Q: What does r²SCAN+rVV10 give for a free-standing ZrO2 slab (parent phase: polar orthorhombic Pca21, orientation: (011), cation layers: 8) (polar axis c, with 1 × (O²⁻ added on the positive face and O²⁻ taken off on the negative face) per 38 Å² cell) (remark: not checked against measurements; it may have no barrier to the lower form; only metastable)?
A: The mean bond distance from O to its 2 nearest-neighbor cations at the surface the polarization points away from is 2.06 Å, the average net Bader charge of O with 2 cation neighbors at the P− surface is -1.33 e, the mean bond distance from O to its 3 nearest-neighbor cations at the surface the polarization points away from is 2.13 Å and the average net Bader charge of O with 3 cation neighbors at the P− surface is -1.32 e.

Task: estimate the ωB97M-V//r²SCAN+rVV10 result for dichlorobis(cyclopentadienyl)hafnium adsorbed on a full inhibitor layer of (dimethylamino)trimethylsilane (bound by SiMe3(NMe2) + H* → SiC3H9* + C2H7N; 2.5 per nm²), less one molecule per cell, on amorphous HfO2 surface with an OH density of 6.7 nm⁻² (cell footprint 1.19 nm²) (remark: not checked against measurements; one patch of a glass that a learned potential made).
Answer: E_ads of the molecule (negative = bound) -1.24 eV

Q: What does rev-vdW-DF2//r²SCAN+rVV10 give for H2 adsorbed on a full inhibitor layer of acetylacetone (enol) (bound by Hacac + OH* → C5H7O2* + H2O; 3.6 per nm²) on amorphous Al2O3 surface with an OH density of 7.2 nm⁻² (cell footprint 1.11 nm²) (remark: r2SCAN+rVV10 missed its lab check on layers' densities and losses; one patch of a glass that a learned potential made; the slab has a lower form)?
A: The E_ads of the molecule (negative = bound) is -0.14 eV.

Task: estimate the transition-state theory on rev-vdW-DF2//r²SCAN+rVV10 result for the etch step (*O)3SiF + HF(g) + iPrOH(g) → (*O)2SiF2 + *OH + CH3(CH(CH3)(OH))(g) (HF breaking the Si-O back bond, with iPrOH as the proton's relay) on hydroxylated α-cristobalite SiO2(101) (4.9 OH/nm², single silanols) (computational cell spanning 1.63 nm² in the surface plane) (remark: r2SCAN+rVV10 missed its lab check on barriers; a higher saddle may lie on the way; a lower path may exist; the products lie above the transition state).
Answer: log10 of the rate constant in s⁻¹ for reaction from the adsorbed state at 25 °C -12.2, log10 of the rate constant in s⁻¹ for reaction from the adsorbed state at 250 °C -1.9 and log10 of the rate constant in s⁻¹ for reaction from the adsorbed state at 600 °C 3.6

Task: estimate the HSE06-D3(BJ) on r²SCAN+rVV10 geometries result for a parallel bilayer of InSe midway between AbbA BccB and AbbA CaaC stacking (at -2% biaxial strain, sites lettered from the bottom, anions in capitals) (remark: not checked against measurements; sensitive to the layer spacing, which this method didn't relax).
Answer: energy referenced to the AbbA BccB configuration 25.55 meV per unit cell

Task: estimate the B2GP-PLYP-D3(BJ)//ωB97X-D3(BJ) result for the gas-phase ion-pair formation e⁻ + SnCl4(PMe3) → SnCl3(PMe3)⁺ + Cl⁻ + e⁻ (remark: not checked against measurements).
Answer: minimum energy thermochemically required for the reaction at 0 K 6.05 eV

Task: estimate the r²SCAN+rVV10 result for O-deficient, Ga-doped monoclinic Hf0.5Zr0.5O2 (P21/c), 6.25% of cation sites holding Ga and 1.56% of O sites empty for charge neutrality (epitaxially strained to the (001) plane of the polar phase at -1% biaxial strain, in its own lowest-energy orientation, single Hf15Zr15Ga2O63 SQS) (remark: not checked against measurements).
Answer: tr(ε^S)/3 (static, relative) 18.3, clamped out-of-plane static dielectric constant with the long axis normal to the film and the 2-fold axis in-plane 15.9, average high-frequency dielectric constant ε∞ 4.71, smallest principal static relative permittivity, strain-clamped 15.4, intermediate principal static dielectric constant (strain-clamped) 19.4 and largest eigenvalue of the static dielectric tensor at fixed strain 20.1

Task: estimate the r2SCAN meta-GGA result for an O guest atom in an interstitial hole of the asymmetric 64° (8 -9 1 12)/(3 2 -5 -18) grain boundary of A3 (hcp) Ru (159 sites prescreened with a machine-learned potential, this one at rank 134 from the most stable, 0.8 solute atoms per square nanometre) (remark: not checked against measurements).
Answer: ΔE_seg (reference: solute at its most stable site in bulk Ru, negative = favourable) -0.29 eV

Task: estimate the r2SCAN meta-GGA result for an O atom (bonded to 2 In and 2 Ga; 3.53 Å from the defect) at interstitial H (charge +1; as a hydroxyl; nearest metals Ga at 2.5 Å, Ga at 2.6 Å, Ga at 2.6 Å, In at 2.8 Å and In at 2.9 Å) in amorphous oxide of In and Ga in the atomic ratio 2:1 (remark: such values missed their lab check; a learned potential made the glass).
Answer: electric quadrupole coupling constant C_Q of the O-17 nucleus 2.45 MHz and EFG asymmetry parameter η 0.47

Task: estimate the PBEsol on HSE06 geometries result for Cr on Si's site in beta-Si3N4 (P63/m) (charge -1, spin 3/2, about Cs symmetry, nucleus: Si with 4 N at 1.68 to 1.75 Å, 3.01 Å from the atom with the most spin).
Answer: net unpaired spin inside the atomic Voronoi polyhedron 0.008 electrons

Task: estimate the r²SCAN-D4//ωB97X-D3(BJ) result for the gas-phase dissociative ionization e⁻ + RuF2Cl2 → RuFCl2 + F⁺ + 2 e⁻ (remark: not checked against measurements; a ground state's spin is unsure).
Answer: minimum energy thermochemically required for the reaction at 0 K 20.92 eV

Task: estimate the harmonic transition-state theory on RPBE//rev-vdW-DF2 result for the splitting of Ni(PF3)2* into Ni(PF3)* and PF3* on the NiSi2(111) surface with silicon as the outermost layer.
Answer: lg(k_fwd/s⁻¹) at 200 °C 1.5, lg(k_fwd/s⁻¹) at 300 °C 3.4, lg(k_fwd/s⁻¹) at 400 °C 4.8 and common logarithm of the rate constant of the back reaction in s⁻¹ per site, at 300 °C and unit coverages 1.0